First-principles data

AlGaN (18.75% Al)/AlGaN (75% Al) on Al$_{0.1875}$Ga$_{0.8125}$N(0001) by HSE06+SOC => ΔE$_c$ (Al$_{0.75}$Ga$_{0.25}$N relative to Al$_{0.1875}$Ga$_{0.8125}$N) 0.697 eV, calculated band gap of Al$_{0.1875}$Ga$_{0.8125}$N 3.60 eV, calculated band gap of Al$_{0.75}$Ga$_{0.25}$N 4.64 eV
NaSbO3/AgNb0.75Sb0.25O3 on NdGaO3(001) by a dielectric-dependent hybrid+SOC (remark: this method failed a lab check: barrier for electrons) => ΔE$_c$ (AgNb$_{0.75}$Sb$_{0.25}$O$_3$ relative to NaSbO$_3$) 0.498 eV
K$_{0.5}$Ag$_{0.5}$NbO$_3$/CaHf$_{0.5}$Sn$_{0.5}$O$_3$ on NdScO$_3$(001) by a dielectric-dependent hybrid+SOC (remark: this method failed a lab check: barrier for electrons) => ΔE$_c$ (CaHf$_{0.5}$Sn$_{0.5}$O$_3$ relative to K$_{0.5}$Ag$_{0.5}$NbO$_3$) 2.98 eV
In$_{0.25}$Ga$_{0.75}$As$_{0.75}$Sb$_{0.25}$/AlAsSb (43.75% Sb) on InP(001) by HSE06+SOC => ΔE$_c$ (AlAs$_{0.5625}$Sb$_{0.4375}$ relative to In$_{0.25}$Ga$_{0.75}$As$_{0.75}$Sb$_{0.25}$) 0.617 eV, ΔE$_v$ (In$_{0.25}$Ga$_{0.75}$As$_{0.75}$Sb$_{0.25}$ relative to AlAs$_{0.5625}$Sb$_{0.4375}$) 0.401 eV, calculated band gap of In$_{0.25}$Ga$_{0.75}$As$_{0.75}$Sb$_{0.25}$ 0.534 eV, calculated band gap of AlAs$_{0.5625}$Sb$_{0.4375}$ 1.55 eV
InGaAs (50% In)/Al$_{0.625}$Ga$_{0.375}$As$_{0.625}$Sb$_{0.375}$ on InP(001) by HSE06+SOC => ΔE$_c$ (Al$_{0.625}$Ga$_{0.375}$As$_{0.625}$Sb$_{0.375}$ relative to In$_{0.5}$Ga$_{0.5}$As) 0.914 eV, ΔE$_v$ (In$_{0.5}$Ga$_{0.5}$As relative to Al$_{0.625}$Ga$_{0.375}$As$_{0.625}$Sb$_{0.375}$) -0.0269 eV, calculated band gap of In$_{0.5}$Ga$_{0.5}$As 0.652 eV, calculated band gap of Al$_{0.625}$Ga$_{0.375}$As$_{0.625}$Sb$_{0.375}$ 1.54 eV
In$_{0.6875}$Ga$_{0.3125}$As$_{0.8125}$P$_{0.1875}$/InAsP (56.25% P) on InP(001) by HSE06+SOC => ΔE$_c$ (InAs$_{0.4375}$P$_{0.5625}$ relative to In$_{0.6875}$Ga$_{0.3125}$As$_{0.8125}$P$_{0.1875}$) 0.117 eV, ΔE$_v$ (In$_{0.6875}$Ga$_{0.3125}$As$_{0.8125}$P$_{0.1875}$ relative to InAs$_{0.4375}$P$_{0.5625}$) 0.119 eV, calculated band gap of In$_{0.6875}$Ga$_{0.3125}$As$_{0.8125}$P$_{0.1875}$ 0.660 eV, calculated band gap of InAs$_{0.4375}$P$_{0.5625}$ 0.896 eV
In0.125Al0.3125Ga0.5625As/ZnSe0.875Te0.125 on Ge(110) by HSE06+SOC (remark: this method failed a lab check: barrier for electrons) => ΔE$_c$ (ZnSe$_{0.875}$Te$_{0.125}$ relative to In$_{0.125}$Al$_{0.3125}$Ga$_{0.5625}$As) -0.116 eV
In0.75Ga0.25As/In0.25Al0.75As on InP(001) by HSE06+SOC => ΔE$_c$ (In$_{0.25}$Al$_{0.75}$As relative to In$_{0.75}$Ga$_{0.25}$As) 0.929 eV, ΔE$_v$ (In$_{0.75}$Ga$_{0.25}$As relative to In$_{0.25}$Al$_{0.75}$As) 0.376 eV, calculated band gap of In$_{0.75}$Ga$_{0.25}$As 0.448 eV, calculated band gap of In$_{0.25}$Al$_{0.75}$As 1.75 eV